Relaxed structures from a DFT study of the reaction F* + H* → HF(g) (recombinative desorption) at two neighbouring top atoms (Ge-F and Sn-H) on otherwise H-covered Ge(111)

They can include metastable forms and reference structures, such as a clean host or a free molecule. Learned potentials proposed many of the starting structures, and made any amorphous part.

A slab (FGe71H17Sn), relaxed in r2SCAN+rVV10 with the first 27 atoms held:
90
Lattice="12.0007 0 0 -6.0004 10.3929 0 0 0 27.5" pbc="T T F"
H 0 0 6
H 4 0 6
H 8.001 0 6
H -2 3.464 6
H 2 3.464 6
H 6 3.464 6
H -4 6.929 6
H 0 6.929 6
H 4 6.929 6
Ge 0 0 7.54
Ge 4 0 7.54
Ge 8.001 0 7.54
Ge -2 3.464 7.54
Ge 2 3.464 7.54
Ge 6 3.464 7.54
Ge -4 6.929 7.54
Ge 0 6.929 7.54
Ge 4 6.929 7.54
Ge 0 2.309 8.357
Ge 4 2.309 8.357
Ge 8.001 2.309 8.357
Ge -2 5.774 8.357
Ge 2 5.774 8.357
Ge 6 5.774 8.357
Ge -4 9.238 8.357
Ge 0 9.238 8.357
Ge 4 9.238 8.357
Ge 0.002 2.308 10.796
Ge 4.002 2.307 10.795
Ge 8.004 2.307 10.795
Ge -1.996 5.772 10.795
Ge 2.001 5.772 10.795
Ge 6.003 5.772 10.791
Ge -3.997 9.237 10.793
Ge 0.002 9.237 10.794
Ge 4.002 9.238 10.795
Ge 2.003 1.152 11.615
Ge 6.005 1.152 11.612
Ge 10.006 1.153 11.619
Ge 0.004 4.615 11.618
Ge 4.004 4.617 11.607
Ge 8.004 4.617 11.607
Ge -1.996 8.082 11.609
Ge 2.004 8.081 11.612
Ge 6.004 8.081 11.605
Ge 8.007 4.616 14.05
Ge 6.009 8.081 14.047
Ge 2.006 1.146 14.063
Ge 6.007 1.15 14.058
Ge 10.007 1.151 14.068
Ge 0.005 4.615 14.067
Ge 4.007 4.615 14.051
Ge -1.998 8.082 14.054
Ge 2.006 8.081 14.059
Ge -1.997 3.462 14.883
Ge 2.012 3.457 14.874
Ge 6.009 3.46 14.869
Ge -3.994 6.923 14.869
Ge 0.004 6.927 14.873
Ge 4.012 6.925 14.865
Ge -5.993 10.383 14.884
Ge -1.99 10.388 14.88
Ge 2.007 10.388 14.881
Ge 2.086 3.472 17.315
Ge 6.012 3.46 17.307
Ge 9.937 3.502 17.321
Ge -3.994 6.925 17.308
Ge -0.015 6.935 17.316
Ge 4.036 6.936 17.308
Ge 6.01 10.309 17.323
Ge -1.992 10.387 17.321
Ge 2.012 10.388 17.322
Ge 2.026 5.788 18.011
Ge 4.047 2.301 18.107
Ge 7.985 2.307 18.103
Ge -2.014 5.788 18.107
Ge 6.019 5.763 18.101
Ge -3.979 9.209 18.104
Ge 0.011 9.238 18.108
Ge 4.002 9.214 18.11
Sn 0.006 2.306 18.297
H 4.042 2.303 19.647
H 7.989 2.312 19.644
H -2.013 5.787 19.647
H 6.023 5.766 19.641
H -3.98 9.206 19.645
H 0.008 9.234 19.648
H 4.013 9.21 19.65
F 2.02 5.776 19.778
H 0.009 2.291 20.016

A slab (Ge71H16Sn), relaxed in r2SCAN+rVV10 with the first 27 atoms held:
88
Lattice="12.0007 0 0 -6.0004 10.3929 0 0 0 27.5" pbc="T T F"
H 0 0 6
H 4 0 6
H 8.001 0 6
H -2 3.464 6
H 2 3.464 6
H 6 3.464 6
H -4 6.929 6
H 0 6.929 6
H 4 6.929 6
Ge 0 0 7.54
Ge 4 0 7.54
Ge 8.001 0 7.54
Ge -2 3.464 7.54
Ge 2 3.464 7.54
Ge 6 3.464 7.54
Ge -4 6.929 7.54
Ge 0 6.929 7.54
Ge 4 6.929 7.54
Ge 0 2.309 8.357
Ge 4 2.309 8.357
Ge 8.001 2.309 8.357
Ge -2 5.774 8.357
Ge 2 5.774 8.357
Ge 6 5.774 8.357
Ge -4 9.238 8.357
Ge 0 9.238 8.357
Ge 4 9.238 8.357
Ge 0.003 2.31 10.796
Ge 4.004 2.307 10.795
Ge 8.002 2.307 10.793
Ge -1.995 5.775 10.795
Ge 2.002 5.775 10.795
Ge 5.999 5.769 10.792
Ge -3.994 9.235 10.799
Ge 0.005 9.236 10.794
Ge 4.001 9.234 10.794
Ge 2.004 1.155 11.615
Ge 6.005 1.152 11.611
Ge 10.006 1.152 11.608
Ge 0.006 4.617 11.616
Ge 3.998 4.613 11.614
Ge 8.006 4.616 11.6
Ge -1.991 8.081 11.617
Ge 2.004 8.082 11.617
Ge 6.004 8.079 11.604
Ge 7.985 4.628 14.041
Ge 5.995 8.046 14.049
Ge 9.998 1.149 14.058
Ge 2.018 1.157 14.07
Ge 6.011 1.154 14.055
Ge 0.013 4.636 14.069
Ge 4.009 4.627 14.062
Ge -1.975 8.072 14.064
Ge 2.01 8.07 14.061
Ge -1.999 3.471 14.841
Ge -5.989 10.371 14.828
Ge 2.001 3.467 14.904
Ge 6.005 3.46 14.88
Ge -3.985 6.931 14.869
Ge 0.022 6.93 14.924
Ge 3.997 6.921 14.921
Ge -1.984 10.383 14.869
Ge 2.005 10.38 14.876
Ge 4.035 -0.001 17.303
Ge 6.015 3.48 17.32
Ge 9.886 3.552 17.306
Ge -3.986 6.905 17.305
Ge 6.014 10.213 17.29
Ge 2.01 10.382 17.315
Ge 2.196 3.726 17.392
Ge 0.152 6.862 17.372
Ge 3.903 6.858 17.369
Sn 0.087 2.329 17.766
Ge 4.044 2.304 18.093
Ge 7.976 2.294 18.094
Ge -1.955 5.84 18.089
Ge 5.99 5.797 18.094
Ge -3.937 9.195 18.082
Ge 0.017 9.201 18.088
Ge 3.981 9.173 18.092
Ge 2.045 5.847 18.656
H 4.075 2.297 19.634
H 8.009 2.319 19.635
H -2.021 5.77 19.628
H 6.041 5.765 19.636
H -3.978 9.207 19.622
H 4.026 9.24 19.632
H 0.018 9.262 19.63

A slab (Ge71H16Sn), relaxed in r2SCAN+rVV10 with the first 27 atoms held:
88
Lattice="12.0007 0 0 -6.0004 10.3929 0 0 0 27.5" pbc="T T F"
H 0 0 6
H 4 0 6
H 8.001 0 6
H -2 3.464 6
H 2 3.464 6
H 6 3.464 6
H -4 6.929 6
H 0 6.929 6
H 4 6.929 6
Ge 0 0 7.54
Ge 4 0 7.54
Ge 8.001 0 7.54
Ge -2 3.464 7.54
Ge 2 3.464 7.54
Ge 6 3.464 7.54
Ge -4 6.929 7.54
Ge 0 6.929 7.54
Ge 4 6.929 7.54
Ge 0 2.309 8.357
Ge 4 2.309 8.357
Ge 8.001 2.309 8.357
Ge -2 5.774 8.357
Ge 2 5.774 8.357
Ge 6 5.774 8.357
Ge -4 9.238 8.357
Ge 0 9.238 8.357
Ge 4 9.238 8.357
Ge 0.001 2.305 10.794
Ge 4.002 2.305 10.795
Ge 8.005 2.306 10.794
Ge -1.999 5.772 10.793
Ge 2.001 5.771 10.795
Ge 6.006 5.772 10.798
Ge -3.999 9.241 10.797
Ge 0.001 9.239 10.791
Ge 4.005 9.241 10.793
Ge 2.003 1.159 11.623
Ge 6.005 1.152 11.61
Ge 10.006 1.152 11.62
Ge 0.002 4.614 11.609
Ge 4.002 4.614 11.606
Ge 8.008 4.613 11.614
Ge -1.993 8.08 11.608
Ge 2.005 8.083 11.601
Ge 6.002 8.082 11.613
Ge 2.005 8.092 14.048
Ge 1.997 1.143 14.076
Ge 6.006 1.147 14.053
Ge 10.018 1.153 14.065
Ge -0.01 4.603 14.059
Ge 4.005 4.603 14.056
Ge 8.024 4.605 14.058
Ge -2.011 8.092 14.053
Ge 6.025 8.107 14.061
Ge 0.007 6.921 14.836
Ge 4.012 6.923 14.823
Ge 0.004 0.008 14.934
Ge 4.008 0.001 14.887
Ge 8.013 0.003 14.875
Ge -1.99 3.447 14.921
Ge 1.995 3.471 14.888
Ge 6.017 3.458 14.858
Ge 8.006 6.915 14.868
Ge 8.02 0.004 17.314
Ge 6.025 3.438 17.289
Ge -3.975 6.93 17.301
Ge -0.036 6.932 17.312
Ge 4.062 6.95 17.296
Ge -2.007 10.381 17.328
Ge 0.014 0.074 17.382
Ge 1.928 3.34 17.386
Ge -1.907 3.395 17.367
Ge 2.032 5.722 17.662
Ge 4.034 2.314 18.075
Ge 8.028 2.324 18.08
Ge -2.018 5.717 18.075
Ge 6.04 5.741 18.067
Ge -4.018 9.221 18.092
Ge 0.02 9.248 18.085
Ge 4.029 9.247 18.083
Sn -0.02 2.283 18.883
H 4.052 2.3 19.617
H 7.978 2.296 19.622
H -1.988 5.802 19.615
H 6.012 5.765 19.608
H -3.968 9.191 19.634
H 0.017 9.205 19.626
H 3.99 9.18 19.624

A slab (Ge71H18Sn), relaxed in r2SCAN+rVV10 with the first 27 atoms held:
90
Lattice="12.0007 0 0 -6.0004 10.3929 0 0 0 27.5" pbc="T T F"
H 0 0 6
H 4 0 6
H 8.001 0 6
H -2 3.464 6
H 2 3.464 6
H 6 3.464 6
H -4 6.929 6
H 0 6.929 6
H 4 6.929 6
Ge 0 0 7.54
Ge 4 0 7.54
Ge 8.001 0 7.54
Ge -2 3.464 7.54
Ge 2 3.464 7.54
Ge 6 3.464 7.54
Ge -4 6.929 7.54
Ge 0 6.929 7.54
Ge 4 6.929 7.54
Ge 0 2.309 8.357
Ge 4 2.309 8.357
Ge 8.001 2.309 8.357
Ge -2 5.774 8.357
Ge 2 5.774 8.357
Ge 6 5.774 8.357
Ge -4 9.238 8.357
Ge 0 9.238 8.357
Ge 4 9.238 8.357
Ge 0.003 2.308 10.796
Ge 4.002 2.307 10.795
Ge 8.004 2.307 10.795
Ge -1.996 5.772 10.795
Ge 2.001 5.772 10.795
Ge 6.003 5.772 10.791
Ge -3.997 9.238 10.795
Ge 0.003 9.237 10.794
Ge 4.002 9.238 10.795
Ge 2.003 1.153 11.617
Ge 6.005 1.152 11.611
Ge 10.006 1.153 11.617
Ge 0.004 4.615 11.617
Ge 4.004 4.617 11.605
Ge 8.004 4.617 11.605
Ge -1.995 8.081 11.611
Ge 2.004 8.081 11.611
Ge 6.005 8.081 11.605
Ge 4.007 4.615 14.048
Ge 8.006 4.616 14.048
Ge 6.007 8.079 14.048
Ge 2.007 1.151 14.067
Ge 6.007 1.15 14.057
Ge 10.007 1.151 14.066
Ge 0.007 4.615 14.067
Ge -1.993 8.08 14.057
Ge 2.006 8.08 14.057
Ge -1.997 3.463 14.879
Ge 2.013 3.462 14.88
Ge 6.009 3.461 14.867
Ge -3.993 6.923 14.867
Ge 0.008 6.925 14.877
Ge 4.01 6.923 14.866
Ge -5.992 10.383 14.879
Ge -1.99 10.387 14.877
Ge 2.007 10.387 14.877
Ge 2.084 3.501 17.318
Ge 6.01 3.46 17.305
Ge 9.936 3.502 17.317
Ge -3.992 6.922 17.305
Ge 0.01 6.921 17.318
Ge 4.012 6.922 17.305
Ge 6.011 10.302 17.317
Ge -1.991 10.388 17.317
Ge 2.012 10.388 17.318
Ge 4.039 2.305 18.1
Ge 7.984 2.306 18.099
Ge -2.005 5.79 18.1
Ge 2.029 5.79 18.099
Ge 6.012 5.767 18.092
Ge -3.977 9.207 18.099
Ge 0.012 9.232 18.098
Ge 4.001 9.206 18.099
Sn 0.01 2.304 18.279
H 4.04 2.307 19.642
H 7.989 2.309 19.641
H -2.005 5.784 19.642
H 2.033 5.785 19.641
H 6.014 5.766 19.634
H -3.979 9.206 19.641
H 0.014 9.23 19.64
H 4.008 9.205 19.641
H 0.014 2.301 20.001

A slab (Ge71H16Sn, net moment 0.9 μB), relaxed in r2SCAN+rVV10 with the first 27 atoms held:
88
Lattice="12.0007 0 0 -6.0004 10.3929 0 0 0 27.5" pbc="T T F"
H 0 0 6
H 4 0 6
H 8.001 0 6
H -2 3.464 6
H 2 3.464 6
H 6 3.464 6
H -4 6.929 6
H 0 6.929 6
H 4 6.929 6
Ge 0 0 7.54
Ge 4 0 7.54
Ge 8.001 0 7.54
Ge -2 3.464 7.54
Ge 2 3.464 7.54
Ge 6 3.464 7.54
Ge -4 6.929 7.54
Ge 0 6.929 7.54
Ge 4 6.929 7.54
Ge 0 2.309 8.357
Ge 4 2.309 8.357
Ge 8.001 2.309 8.357
Ge -2 5.774 8.357
Ge 2 5.774 8.357
Ge 6 5.774 8.357
Ge -4 9.238 8.357
Ge 0 9.238 8.357
Ge 4 9.238 8.357
Ge 0.001 2.307 10.795
Ge 4.001 2.306 10.795
Ge 8.005 2.306 10.793
Ge -1.997 5.771 10.794
Ge 2.001 5.771 10.796
Ge 6.005 5.772 10.797
Ge -3.999 9.24 10.791
Ge 0.003 9.238 10.792
Ge 4.004 9.24 10.794
Ge 1.999 1.157 11.623
Ge 6.002 1.154 11.615
Ge 10.002 1.154 11.624
Ge 0.001 4.617 11.621
Ge 4 4.617 11.616
Ge 8.005 4.615 11.618
Ge -1.999 8.083 11.608
Ge 2.002 8.083 11.612
Ge 6.001 8.085 11.615
Ge -2.004 8.088 14.05
Ge 1.996 1.143 14.07
Ge 6.006 1.148 14.057
Ge 10.015 1.155 14.068
Ge -0.001 4.604 14.071
Ge 3.999 4.606 14.066
Ge 8.025 4.605 14.062
Ge 2.005 8.085 14.06
Ge 6.02 8.104 14.058
Ge 0 0.009 14.931
Ge 4.001 0 14.888
Ge 8.008 0.003 14.885
Ge -1.99 3.452 14.931
Ge 1.993 3.463 14.913
Ge 6.009 3.464 14.869
Ge 0 6.925 14.861
Ge 4.009 6.927 14.854
Ge 8.002 6.922 14.869
Ge 8.021 0.003 17.323
Ge 6.021 3.443 17.299
Ge -3.975 6.926 17.299
Ge -0.018 6.924 17.323
Ge 4.046 6.941 17.309
Ge -2.001 10.384 17.327
Ge 0.019 0.075 17.374
Ge -1.902 3.399 17.376
Ge 1.934 3.361 17.386
Ge 2.026 5.733 17.845
Ge 4.019 2.318 18.083
Ge 8.024 2.329 18.085
Ge -2.016 5.73 18.081
Ge 6.03 5.755 18.075
Ge -4.018 9.224 18.087
Ge 0.013 9.242 18.091
Ge 4.031 9.246 18.089
Sn -0.009 2.286 18.884
H 4.052 2.294 19.625
H 7.974 2.302 19.627
H -2.01 5.803 19.622
H 6.025 5.768 19.616
H -3.975 9.196 19.629
H 0.008 9.226 19.633
H 3.998 9.206 19.63

A slab (FGe71H19Sn), relaxed in r2SCAN+rVV10 with the first 27 atoms held:
92
Lattice="12.0007 0 0 -6.0004 10.3929 0 0 0 27.5" pbc="T T F"
H 0 0 6
H 4 0 6
H 8.001 0 6
H -2 3.464 6
H 2 3.464 6
H 6 3.464 6
H -4 6.929 6
H 0 6.929 6
H 4 6.929 6
Ge 0 0 7.54
Ge 4 0 7.54
Ge 8.001 0 7.54
Ge -2 3.464 7.54
Ge 2 3.464 7.54
Ge 6 3.464 7.54
Ge -4 6.929 7.54
Ge 0 6.929 7.54
Ge 4 6.929 7.54
Ge 0 2.309 8.357
Ge 4 2.309 8.357
Ge 8.001 2.309 8.357
Ge -2 5.774 8.357
Ge 2 5.774 8.357
Ge 6 5.774 8.357
Ge -4 9.238 8.357
Ge 0 9.238 8.357
Ge 4 9.238 8.357
Ge 0.003 2.308 10.797
Ge 4.002 2.306 10.794
Ge 8.004 2.306 10.794
Ge -1.996 5.771 10.795
Ge 2.001 5.772 10.795
Ge 6.003 5.77 10.79
Ge -3.995 9.238 10.795
Ge 0.003 9.236 10.793
Ge 4.001 9.238 10.795
Ge 2.003 1.154 11.618
Ge 6.005 1.151 11.611
Ge 10.006 1.153 11.618
Ge 0.004 4.615 11.621
Ge 4.004 4.615 11.604
Ge 8.004 4.615 11.604
Ge -1.994 8.08 11.612
Ge 2.002 8.081 11.612
Ge 6.005 8.079 11.598
Ge 4.008 4.614 14.047
Ge 8.004 4.615 14.046
Ge 6.007 8.075 14.037
Ge 6.007 1.149 14.058
Ge 2.009 1.152 14.069
Ge 10.006 1.152 14.068
Ge 0.007 4.616 14.072
Ge -1.99 8.077 14.059
Ge 2.004 8.078 14.058
Ge -2 3.464 14.881
Ge 2.015 3.464 14.885
Ge 6.008 3.459 14.869
Ge -3.994 6.923 14.861
Ge 0.009 6.924 14.891
Ge 4.011 6.923 14.859
Ge -5.992 10.377 14.867
Ge -1.99 10.386 14.878
Ge 2.007 10.386 14.878
Ge 2.099 3.513 17.327
Ge 6.01 3.46 17.309
Ge 9.92 3.515 17.322
Ge -3.992 6.917 17.296
Ge 0.011 6.916 17.336
Ge 4.011 6.916 17.293
Ge 6.011 10.272 17.302
Ge -1.989 10.385 17.319
Ge 2.011 10.385 17.319
Ge 4.043 2.3 18.107
Ge 7.981 2.302 18.105
Ge -2.011 5.799 18.116
Ge 2.036 5.798 18.118
Ge 6.011 5.769 18.089
Ge -3.973 9.198 18.097
Ge 0.013 9.23 18.107
Ge 3.997 9.196 18.096
Sn 0.008 2.288 18.209
H 4.042 2.304 19.648
H 7.986 2.307 19.646
H 6.011 5.772 19.63
H -3.986 9.197 19.638
H 0.015 9.24 19.648
H 4.016 9.195 19.637
H -2.046 5.8 19.652
H 2.078 5.806 19.653
H 0.004 2.226 19.957
H 0.002 3.679 20.687
F 0.014 4.578 20.945

A slab (FGe71H17Sn, net moment 1 μB), relaxed in r2SCAN+rVV10 with the first 27 atoms held:
90
Lattice="12.0007 0 0 -6.0004 10.3929 0 0 0 27.5" pbc="T T F"
H 0 0 6
H 4 0 6
H 8.001 0 6
H -2 3.464 6
H 2 3.464 6
H 6 3.464 6
H -4 6.929 6
H 0 6.929 6
H 4 6.929 6
Ge 0 0 7.54
Ge 4 0 7.54
Ge 8.001 0 7.54
Ge -2 3.464 7.54
Ge 2 3.464 7.54
Ge 6 3.464 7.54
Ge -4 6.929 7.54
Ge 0 6.929 7.54
Ge 4 6.929 7.54
Ge 0 2.309 8.357
Ge 4 2.309 8.357
Ge 8.001 2.309 8.357
Ge -2 5.774 8.357
Ge 2 5.774 8.357
Ge 6 5.774 8.357
Ge -4 9.238 8.357
Ge 0 9.238 8.357
Ge 4 9.238 8.357
Ge 0.004 2.307 10.795
Ge 4.004 2.306 10.794
Ge 8.007 2.305 10.793
Ge -1.993 5.769 10.794
Ge 2.003 5.771 10.794
Ge 6.006 5.771 10.795
Ge -3.995 9.237 10.791
Ge 0.005 9.235 10.792
Ge 4.003 9.237 10.794
Ge 2.001 1.154 11.623
Ge 6.002 1.153 11.618
Ge 10.003 1.154 11.625
Ge 0.002 4.618 11.628
Ge 4 4.618 11.618
Ge 8.004 4.616 11.619
Ge -1.998 8.082 11.616
Ge 2.001 8.082 11.621
Ge 6.001 8.085 11.615
Ge 6.009 1.148 14.06
Ge 2.007 1.153 14.067
Ge 10.014 1.155 14.07
Ge 0.009 4.609 14.075
Ge 4.002 4.609 14.062
Ge 8.024 4.605 14.061
Ge -1.99 8.079 14.058
Ge 2.003 8.077 14.067
Ge 6.013 8.094 14.056
Ge 0.001 0.01 14.923
Ge 8.005 0 14.894
Ge -1.99 3.459 14.929
Ge 1.997 3.465 14.926
Ge 6.004 3.467 14.878
Ge 0.001 6.922 14.906
Ge 4.004 6.928 14.878
Ge 7.999 6.926 14.872
Ge -2.001 10.391 14.893
Ge 6.015 3.449 17.308
Ge -3.976 6.914 17.298
Ge 4.006 6.912 17.319
Ge -1.991 10.385 17.33
Ge 2.019 10.391 17.332
Ge 0.023 0.043 17.361
Ge -1.917 3.416 17.369
Ge 1.958 3.416 17.373
Ge 0.015 6.9 17.359
Ge 4.001 2.323 18.091
Ge 8.016 2.331 18.089
Ge -2.016 5.745 18.103
Ge 2.017 5.746 18.138
Ge 6.011 5.769 18.083
Ge -4.01 9.218 18.088
Ge 0.008 9.231 18.108
Ge 4.023 9.23 18.096
Sn -0.003 2.284 18.807
H 4.041 2.3 19.632
H 7.978 2.31 19.631
H -2.047 5.791 19.64
H 6.023 5.77 19.624
H -3.982 9.196 19.63
H 0.005 9.249 19.648
H 4 9.216 19.638
H 0.239 3.976 20.746
F 0.362 4.869 21.001
